{"formula": "bare W(110) vs. amorphous Si3N4 (4.3 nm⁻² NH2, 4.3 nm⁻² NH)", "case": "initial uptake of HfCl4 after the inhibitor butanoic acid (100 Pa; a layer with a one-molecule gap in each cell wherever it stays), precursor at 10 Pa", "xc": "transition-state theory on r2SCAN+rVV10 (no better than guessing on published processes)", "remark": "this method missed its lab check on sticking probabilities; first steps on ideal surfaces, not a film's selectivity; one patch of a glass that a learned potential made; the slab has a lower form; this approach missed its lab check on selectivity; uptake on W(110) is rough", "log10 of the uptake rate ratio of W(110) to Si3N4 at 150 °C": 0.0, "log10 of the uptake rate ratio of W(110) to Si3N4 at 350 °C": 5.5}